Simulation summary

With PBEsol, we obtain for Ba<sub>6</sub>Sr<sub>2</sub>MgCa<sub>3</sub> (space group Imm2, No. 44) a formation energy of 0.0 eV per atom.

Calculations on damiaoite (PtIn<sub>2</sub>) (+2.25% uniaxial deformation along [110]) with PBEsol yield a density of states within about 0.2 eV of the Fermi level of 0.380 states/eV per atom, a mean Fermi velocity of 11.25 10⁵ m/s, an energy relative to the unstrained cell of 3.327 meV/atom and a uniaxial stress, positive in tension of 2.139 GPa.

With PBEsol, we obtain for Cd<sub>4</sub>HgSe<sub>2</sub>Te<sub>3</sub> (space group Imm2, No. 44) a formation energy of -0.4 eV per atom.

Calculations on Ga<sub>6</sub>N<sub>5</sub>P (space group P31m, No. 157) with r2SCAN yield a density of 5.700 g/cm³, a mean distance to the nearest neighbour of 1.984 Å, a lattice constant a of 5.705 Å, a lattice constant c of 5.368 Å and a mean distance from the Ga site to its first shell of neighbours of 1.973 Å.

Calculations on CaCdV<sub>2</sub>O<sub>7</sub> (space group C2, No. 5) with LDA yield an electron effective mass of 1.86 electron masses.

Calculations on SrMg<sub>2</sub>F<sub>6</sub> (space group P-31m, No. 162) with PBEsol yield a formation energy of -3.7 eV per atom.

With PBEsol, we obtain for β-HfMo2O8 (space group C2/c) (+1.5% uniaxial strain along [100]) a volume of 13 Å³ per atom.

Calculations on HfZr<sub>2</sub>Pt<sub>3</sub>Zn<sub>3</sub> (space group Amm2, No. 38) with PBEsol (remark: without LO-TO splitting) yield a highest zone-center phonon of 213 cm⁻¹.

With PBEsol, we obtain for YCuGa<sub>5</sub> (space group P4/mmm, No. 123) a lowest optical phonon at the zone centre (negative if imaginary) of 72.57 cm⁻¹, a resistivity from phonons at 300 K (in the basal plane) of 18.54 μΩ cm, a resistivity from phonons at 300 K (along c) of 26.34 μΩ cm, an electron-phonon coupling constant λ of 0.718 and an electrons' mean free path at 300 K of 5.739 nm.

Calculations on TaCuGe<sub>2</sub> (space group P4/nmm, No. 129) with WC yield a density of states within about 0.2 eV of the Fermi level of 0.259 states/eV per atom.

With PBEsol, we obtain for AlInGaBSb<sub>4</sub> (space group Pm, No. 6) a volume of 27 Å³ per atom.

With PBEsol, we obtain for Y<sub>3</sub>GaSe<sub>2</sub> (space group Immm, No. 71) ((001) plane strained biaxially by +2%, remaining dimensions unchanged) (remark: without LO-TO splitting) a highest zone-center phonon of 201 cm⁻¹.